{"formula": "an O vacancy with added NH near the interface of amorphous Al2O3 on amorphous InGaZnO4", "case": "0.2 Å into the amorphous InGaZnO4 from interface 1", "xc": "r2SCAN meta-GGA", "remark": "one site in one model; a metastable level in HSE06; the glass itself may hold the carrier; the same calculation in HSE06 missed its lab check", "transition level above valence band of amorphous InGaZnO4 (+1/0) [eV]": 0.24}
{"formula": "amorphous SiO2 with 4.1 OH groups/nm²", "case": "N atom (in C11H24HfN3; bonded to 2 C and Hf; one of 2 alike) of reacted HfCp(NMe2)3 (turned into C11H24HfN3 (with H from the slab, on O)), surface coverage 0.69 nm⁻²", "xc": "PBEsol ΔSCF on r²SCAN+rVV10 geometries", "remark": "not checked against measurements; one small patch, and a learned potential made the glass; the surface is metastable, as it has a lower form; other products may be lower", "core-level N 1s binding-energy shift (relative to N bonded to 2 C and Hf in gaseous HfCp(NMe2)3) [eV]": -0.20}
{"formula": "monoclinic HfO2(010) between TiN(001) electrodes with 3.7 more O per nm²", "case": "added O atom (bonded to 2 Ti at 1.94 to 2.03 Å and 1 Hf at 1.99 Å; 1.7 Å into the monoclinic HfO2(010) from the electrode's outer plane) at interstitial O (1.7 Å into the monoclinic HfO2(010) from the electrode's outer plane) in a stack", "xc": "PBEsol ΔSCF on r²SCAN geometries", "remark": "atoms' shifts narrowly missed their lab check; one small model of the interface; includes a wider rearrangement of the stack; the shift's zero is unsure by a few tenths of an eV", "core-level O 1s binding-energy shift (relative to the mean line 3 to 5.5 Å from the metal in the monoclinic HfO2(010) without the defect) [eV]": -0.76, "initial-state part of the O 1s shift (relative to the mean line 3 to 5.5 Å from the metal in the monoclinic HfO2(010) without the defect) [eV]": -0.04, "final-state (screening) part of the O 1s shift (relative to the mean line 3 to 5.5 Å from the metal in the monoclinic HfO2(010) without the defect) [eV]": -0.72}
{"formula": "dissociation of COI2⁻ into CI2⁻ and O in the gas phase", "xc": "ωB97M-V//ωB97X-D3(BJ)", "remark": "not checked against measurements", "dissociation energy at 0 K [eV]": 7.68}
{"formula": "aqueous conversion of [Cu(C2HO4)(H2O)5]⁺ (octahedral, doublet, ligand bound by 1 carboxyl O, protonated at carboxyl O) to [Cu(C2HO4)(H2O)3]⁺ (square pyramidal, doublet, ligand bound by 2 carboxyl O, protonated at carboxyl O)", "case": "balanced by liquid water; ligand, in any protonation state: oxalate", "xc": "LC-ωPBE-D3(BJ)/SMD//B3LYP-D4 with no outer waters", "remark": "not checked against measurements", "standard Gibbs energy change at 25 °C [kJ/mol]": -9.0}
{"formula": "vacuum-separated HfO2 (110) slab containing 8 cation layers and constructed from the monoclinic structure (space group P21/c)", "case": "clean slab", "xc": "r²SCAN+rVV10", "remark": "not checked against measurements", "effective coordination number in cation layer 1 (counted from the surface, mean of both faces)": 5.3, "effective coordination number in cation layer 2 (counted from the surface, mean of both faces)": 6.5, "effective coordination number in cation layer 3 (counted from the surface, mean of both faces)": 6.7, "effective coordination number in cation layer 4 (counted from the surface, mean of both faces)": 6.7}
{"formula": "fifth transition state in the aqueous cleavage of the Si-N bond of Si(NH2)(OH)2-NHSiH3 (a cluster model of silicon nitride) by OH⁻", "case": "3 further explicit waters, etchant at 1 mol/L, associative path; at this point: Si-N breaks and H transfer", "xc": "B3LYP-D4/C-PCM", "Si-N distance (bond to the leaving group) [Å]": 2.325, "magnitude of the imaginary frequency [cm-1]": 149}
{"formula": "bare Mo(110)", "case": "ordered monolayer of the amine C18H39N (R-NH2 → RNH2*, R = octadecyl), 4.09 molecules per nm², 2 per cell", "xc": "rev-vdW-DF2", "remark": "not checked against measurements", "reaction energy per molecule (from the uncoated surface and the gas, negative if favourable) [eV]": -2.53, "reaction energy per area (from the uncoated surface and the gas, negative if favourable) [eV/nm²]": -10.3, "work function of the uncoated surface [eV]": 4.83}
{"formula": "4H-SiC", "case": "P_Si–H_i complex, at the h site of Si, total magnetic moment 1 μ_B for q = +1 and 0 μ_B for q = 0, metastable configuration for q = 0", "xc": "HSE06 hybrid DFT", "remark": "one charge is never the lowest (negative U)", "transition level above valence band (+1/0) [eV]": 1.39, "transition level below conduction band (+1/0) [eV]": 1.75}
{"formula": "clean RuAl(110) surface", "case": "Cl atom (bonded to Si, and to Ru of the surface) of intact adsorbed SiH3Cl, surface coverage 1.00 nm⁻²", "xc": "r²SCAN on r²SCAN+rVV10 geometries", "remark": "at best metastable, as a reacted form is lower", "Bader charge of Cl (ground state) [e]": -0.75, "Bader charge of Cl (with the core hole, counting its charge) [e]": -0.14, "adsorbate's gain of Bader electrons with the core hole (which overstates the charge transfer)": 0.42}
{"formula": "(100) face of silicon, 2×1 reconstructed and covered with one hydrogen per dimer atom, after 0.8 hydrogen atoms per square nanometer are swapped for chlorine", "case": "recoil ejection of SiCl from the surface, SiCl group with 3 Si–Si bonds to the solid and its Si at 1.94 Å below the outermost atom, launched as a whole along the outward normal, 1.18 nm² surface cell, T = 0 K", "xc": "HSE06 on r²SCAN geometries", "remark": "the same calculation in r2SCAN missed its lab check on differences between elements' cohesive energies", "frozen-atom removal energy (to take neutral SiCl far away with every atom frozen) [eV]": 6.48}
{"formula": "the gas-phase dissociation ZnMe(dmae) → Zn(dmae) + CH3", "case": "dmae: 2-dimethylaminoethoxo", "xc": "r²SCAN-D4//ωB97X-D3(BJ)", "remark": "not checked against measurements", "bond dissociation energy at 0 K [eV]": 2.96}
{"formula": "unsupported (112) thin film of I41/amd anatase TiO2 with a thickness of 6 metal-atom layers", "case": "substitutional NH on O sites, 1 per side per 29 Å² cell", "xc": "one-shot HSE06 on r²SCAN+rVV10 orbitals and geometries", "remark": "not checked against measurements; sensitive to the arrangement of H; the k-mesh can miss a band edge", "ionisation energy (mean of both faces) [eV]": 7.12}
{"formula": "In-Ga-Zn oxide (amorphous, 2:1:1 metal atomic ratio)", "case": "Zn atom (bonded to 5 O; 3.51 Å from the defect) at an O vacancy holding one H (charge -1; as H on metal; the missing O was bonded to 3 In and 1 Zn; nearest metals Zn at 1.9 Å, In at 2.2 Å, In at 2.2 Å, In at 2.8 Å and Zn at 3.5 Å)", "xc": "LAK on r²SCAN geometries", "remark": "such values missed their lab check; a learned potential made the glass; it may ionize in a larger cell; metals trap two of the electrons, and in HSE06 such forms are almost never as stable as charge +1", "quadrupole coupling C_Q of ⁶⁷Zn [MHz]": -12.5}
{"formula": "dissociative attachment process e + CH2BrI → I + CH2Br⁻ in the gas phase", "xc": "ωB97M-V//ωB97X-D3(BJ)", "remark": "not checked against measurements", "thermochemical threshold energy at 0 K [eV]": 1.18}
{"formula": "third intermediate in the aqueous oxidation of the In-As bond of In(OH)2(H2O)-AsH2 (a cluster model of InAs) by H2O2 with H3O⁺", "case": "3 further explicit waters, etchant at 1 mol/L, its parts already together, multistep oxidation; at this point: with the bond whole and a new group other than water on the metal after the oxidant has split", "xc": "B3LYP-D4/C-PCM", "In-As distance (bond to the leaving group) [Å]": 2.665}